## Pt4Cu3Al2 in P-3m1
r2SCAN meta-GGA results
permittivity at 633 nm (ε1): -9.1
permittivity at 633 nm (ε2): 15

## PuZn₂ in Fd3̄m, no. 227
r2SCAN meta-GGA results
permittivity at 633 nm (ε1): -13
permittivity at 633 nm (ε2): 22

## LaCo2Al10 in Cmcm
r2SCAN meta-GGA results
permittivity at 633 nm (ε1): 0.04
permittivity at 633 nm (ε2): 35

## ScZr₂N₃ in Immm, no. 71
r2SCAN meta-GGA results
permittivity at 633 nm (ε1): -8.7
permittivity at 633 nm (ε2): 1.5

## CaLa₆Mg₅ in Cmmm, no. 65
r2SCAN meta-GGA results
permittivity at 633 nm (ε1): -10
permittivity at 633 nm (ε2): 17

## VCrFeSi in F-43m
r2SCAN meta-GGA results
permittivity at 633 nm (ε1): 30
permittivity at 633 nm (ε2): 28

## Ca₅Pd₃ in I4/mcm, no. 140
r2SCAN meta-GGA results
permittivity at 633 nm (ε1): -7.9
permittivity at 633 nm (ε2): 11

## PdPt₅ in Cmmm, no. 65
r2SCAN meta-GGA results
permittivity at 633 nm (ε1): -26
permittivity at 633 nm (ε2): 17

## Sc₂ZrN₂ in Immm, no. 71
r2SCAN meta-GGA results
permittivity at 633 nm (ε1): -2.4
permittivity at 633 nm (ε2): 15

## AuSb3S in P21/m
r²SCAN+rVV10 results
permittivity at 633 nm (ε1): -11
permittivity at 633 nm (ε2): 37

## YAg₂Sn₂ in P4/nmm, no. 129
r2SCAN meta-GGA results
permittivity at 633 nm (ε1): -2.4
permittivity at 633 nm (ε2): 25

## Y₂TiIr₂ in C2/c, no. 15
r2SCAN meta-GGA results
permittivity at 633 nm (ε1): 3.1
permittivity at 633 nm (ε2): 17